1. gaseous WCl5(C2H4)⁻, triplet, anion of: pentachloro(ethylene)tungsten: ωB97X-D3(BJ) highest Hirshfeld spin population among the chlorine atoms 0.13, Hirshfeld spin population on the ethylene ligand 0.11
2. gaseous HfCl4(py)⁺, doublet, cation of: tetrachloro(pyridine)hafnium: ωB97X-D3(BJ) highest Hirshfeld spin population among the chlorine atoms 0.52, Hirshfeld spin population on the pyridine ligand 0.00
3. gaseous SnCl3I⁻, doublet, anion of: trichloroiodotin: ωB97X-D3(BJ) highest Hirshfeld spin population among the chlorine atoms 0.18, Hirshfeld spin population ρ<sub>spin</sub>(I) 0.35
4. gaseous WCl4(NH2), name: amidotetrachlorotungsten: ωB97X-D3(BJ) highest Hirshfeld spin population among the chlorine atoms 0.08, Hirshfeld spin density on the amido ligand 0.03
5. gaseous SnCl3(dmae)⁻, doublet, anion of: trichloro(2-dimethylaminoethoxo)tin: ωB97X-D3(BJ) highest Hirshfeld spin population among the chlorine atoms 0.17, Hirshfeld spin population on the 2-dimethylaminoethoxo ligand 0.10
6. gaseous PCl2(NCO)⁻, doublet, anion of: dichloro(isocyanato)phosphine: ωB97X-D3(BJ) highest Hirshfeld spin population among the chlorine atoms 0.07, Hirshfeld spin population on the isocyanato ligand 0.15
7. gaseous InCl2Br⁺, doublet, cation of: bromodichloroindium: ωB97X-D3(BJ) highest Hirshfeld spin population among the chlorine atoms 0.33, Hirshfeld spin population ρ<sub>spin</sub>(Br) 0.67
8. gaseous GaCl2(dmae)⁺, doublet, cation of: dichloro(2-dimethylaminoethoxo)gallium: ωB97X-D3(BJ) highest Hirshfeld spin population among the chlorine atoms 0.02, Hirshfeld spin population on the 2-dimethylaminoethoxo ligand 0.96
9. gaseous SiCl3(OMe)⁺, doublet, cation of: trichloro(methoxy)silane: ωB97X-D3(BJ) highest Hirshfeld spin population among the chlorine atoms 0.06, Hirshfeld spin population on the methoxy ligand 0.91
10. gaseous TaCl4(dmp)⁻, doublet, anion of: tetrachloro(3-dimethylaminopropyl)tantalum: ωB97X-D3(BJ) highest Hirshfeld spin population among the chlorine atoms 0.06, Hirshfeld spin population on the 3-dimethylaminopropyl ligand 0.04
11. gaseous SiCl3(OAc)⁻, doublet, anion of: (acetato)trichlorosilane: ωB97X-D3(BJ) highest Hirshfeld spin population among the chlorine atoms 0.02, Hirshfeld spin population on the acetato ligand 0.94
12. gaseous NbCl4(SMe)⁻, doublet, anion of: tetrachloro(methanethiolato)niobium: ωB97X-D3(BJ) highest Hirshfeld spin population among the chlorine atoms 0.07, Hirshfeld spin population on the methanethiolato ligand 0.05
13. gaseous SnCl4(NH3)⁺, doublet, cation of: amminetetrachlorotin: ωB97X-D3(BJ) highest Hirshfeld spin population among the chlorine atoms 0.65, Hirshfeld spin population of the ammine ligand 0.00
14. gaseous YCl2I⁺, doublet, cation of: dichloroiodoyttrium: ωB97X-D3(BJ) highest Hirshfeld spin population among the chlorine atoms 0.21, Hirshfeld spin population ρ<sub>spin</sub>(I) 0.78
15. gaseous MoCl4(PMe3), name: tetrachloro(trimethylphosphine)molybdenum: ωB97X-D3(BJ) highest Hirshfeld spin population among the chlorine atoms 0.14, spin population on PMe₃ (Hirshfeld) 0.04